| Compound | System | Functional | Remark | Energy of the unreacted molecule adjacent to the bond vs. the isolated molecule and guest-free glass [eV] |
|---|---|---|---|---|
| GeSe2 in non-crystalline form | reaction Ge-Se + HCl → Ge-Cl + H-Se of one molecule with one Ge-Se bond, at one 2.35 Å bond picked as typical, with the attacked Ge bonded to 4 Se, and the leaving Se to 2 Ge at an angle of 107° to the bond | r²SCAN+rVV10 | not checked against measurements; a learned potential made the glass | 0.31 |